DFT results

reaction Rh(cod)(Cp)* → Rh(cyclo[CCHCHCHCH])(cod)* + H* on Rh(211), cod: 1,5-cyclooctadiene by r2SCAN+rVV10//rev-vdW-DF2 (remark: the same calculation in rev-vdW-DF2 missed its lab check; the slab's lower magnetic state isn't used) => activation barrier from the adsorbed reactant 0.38 eV, energy of the transition state relative to the gas-phase reactant -3.38 eV
AlMe3 adsorbed on amorphous SiO2 with 4.1 Si-CH3 per nm², coverage 0.69 × 10¹⁴ cm⁻², molecular state by ωB97M-V//r2SCAN+rVV10 (remark: not checked against measurements; one small patch, and a learned potential made the glass; at best metastable, as a reacted form is lower in r2SCAN+rVV10) => adsorption energy (against half a free Al2Me6 molecule) -0.37 eV
CH + Br⁻ channel of DEA to gaseous CHBr by PBE0-D3(BJ)//ωB97X-D3(BJ) (remark: not checked against measurements; a ground state's spin is unsure) => thermochemical threshold energy at 0 K 0.18 eV
amorphous In-Ga-Zn oxide (In:Ga:Zn = 4:2:3), 96 O atoms, defect-free, quenched sample 2 by HSE06 on r2SCAN geometries (remark: such values missed their lab check; a learned potential made the glass) => mean size of the quadrupole coupling C_Q of ¹⁷O (over all) 3.77 MHz, mean size of the quadrupole coupling C_Q of ¹⁷O (over the 40 bonded to 3 metals) 5.11 MHz, mean size of the quadrupole coupling C_Q of ¹⁷O (over the 56 bonded to 4 metals) 2.81 MHz
gas-phase dissociative ionization e⁻ + TiMeCl3 → TiMeCl2 + Cl⁺ + 2 e⁻ by CCSD(T)//ωB97X-D3(BJ) (remark: not checked against measurements; some of this molecule's thresholds have a large triples correction) => thermochemical threshold energy at 0 K 17.24 eV
hydrogenated amorphous silicon nitride (SiN:H) with 20% H (modelled as Si44N62H26), one triplet O2 molecule, at one cell's lowest site, centred 2.03 Å from the nearest atom of the undisturbed glass, closest contact O to H 1.89 Å by r2SCAN on r2SCAN+rVV10 geometries (remark: not checked against measurements; the glass is a bond-switching model; the search can miss sites where the gas takes an electron or reacts) => solution energy (from the free gas, negative if bound) 0.38 eV
bare W(110), reaction [C5H4N]* + Ru(tmm)(CO)3 → [C5H4N]Ru(tmm)(CO)2* + CO (Ru(tmm)(CO)3 = tricarbonyl(trimethylenemethane)ruthenium) at a full inhibitor layer of pyridine (bound by pyridine → C5H4N* + ½ H2; 4.7 per nm²), 1.48 nm² cell, gas at 10 Pa by transition-state theory on rev-vdW-DF2//r2SCAN+rVV10 (remark: not checked against measurements; from a constrained structure, not a true saddle; other bonds change too; the final products' energy is unknown; with estimated vibrations) => log10 of the net rate per site in s⁻¹, ignoring competing reactions (150 °C) -33.4, log10 of the net rate per site in s⁻¹, ignoring competing reactions (250 °C) -27.6, log10 of the net rate per site in s⁻¹, ignoring competing reactions (350 °C) -23.7
gas-phase reaction Mo(OtBu)6 → Mo(OtBu)5 + OtBu by ωB97M(2)//PBE0-D3(BJ) (remark: not checked against measurements) => bond dissociation enthalpy at 298 K 211.1 kJ/mol
surface decomposition of NH2* to NH* + H* on the Si termination of CoSi2(111) by RPBE//rev-vdW-DF2 => activation barrier from the adsorbed reactant 1.52 eV
Si2Cl6 adsorbed on the clean Ta(110) surface, coverage 0.81 per nm², reacted: split into SiCl (on Ta), 5 × Cl (on Ta) and Si (on Ta), 1 Si-Si and 5 Si-Cl bonds opened by r2SCAN+rVV10 (remark: this method missed its lab check; other products may be lower) => reactive adsorption energy from the gas (negative if exothermic) -11.67 eV
low-density amorphous structure of InGaZnO4 at 4.75 grams per cubic centimetre, O atom (neighbours Ga at 1.87 Å (which has 4 O), In at 2.13 Å (4 O), In at 2.15 Å (4 O); 3.08 Å from the defect) at an O vacancy (charge +1; the missing O was bonded to 1 In, 1 Ga and 1 Zn; nearest metals Zn at 1.9 Å, In at 2.1 Å, Ga at 2.1 Å, Ga at 3.1 Å and Zn at 3.7 Å) by LAK on r2SCAN geometries (remark: a learned potential made the glass; this form is never the stable one in HSE06) => net s spin on the atom (in its PAW sphere) 0.012 electrons, net p spin on the atom (in its PAW sphere) 0.071 electrons
reaction TiCl4* + SiCl3* → TiCl3* + SiCl4* on Si-terminated C49-TiSi2(021) (axes a < c < b) by RPBE//rev-vdW-DF2 (remark: the path may rise further; only an estimate, as no saddle converged; further bonds break past the saddle; the top lies below the separated reactants or products) => activation barrier from the separately adsorbed reactants 0.23 eV
Pb (single atom) / free-standing pristine 1L 1T-SnS2 by HSE06+rVV10 on r2SCAN+rVV10 geometries (remark: not checked against measurements; may not be converged; the highest hop lies on one face, not in the crossing) => barrier to pass through the sheet from where it lands 1.89 eV
TiN(100) surface carrying 2.8 adsorbed oxygen atoms per nm², with no adsorbates beforehand, cell area 0.71 nm² by RPBE//r2SCAN+rVV10 (remark: a rebuilt layer, which a real surface needn't reach) => work function 5.28 eV, change in work function from the unmodified surface 2.65 eV
Ru(0001) with a terrace Cl density of 6.0 per nm², etch step *RuCl + *Cl → RuCl2(g) (the Ru is an adatom, and takes Cl from the terrace), cell area 1.01 nm² by rev-vdW-DF2//r2SCAN+rVV10 (remark: not checked against measurements; its electronic state is in doubt) => reaction energy (to the adsorbed products, before desorption) 0.09 eV, reaction energy (to the adsorbed product in its lowest form found) -0.45 eV
clean Ru(0001) vs. amorphous SiO2 with 4.1 OH/nm², initial uptake of bis(cyclopentadienyl)ruthenium after the inhibitor butanal (100 Pa; a full layer wherever it stays), precursor pressure at the surface 10 Pa by transition-state theory on rev-vdW-DF2//r2SCAN+rVV10 (no better than guessing on published processes) (remark: this method missed its lab check on sticking probabilities; first steps on ideal surfaces, not a film's selectivity; one patch of a glass that a learned potential made; the slab has a lower form; this approach missed its lab check on selectivity; uptake on Ru(0001) may be too high) => log10 of the uptake rate on Ru(0001) over that on SiO2 (150 °C) -0.3, log10 of the uptake rate on Ru(0001) over that on SiO2 (250 °C) -1.2, log10 of the uptake rate on Ru(0001) over that on SiO2 (350 °C) -1.7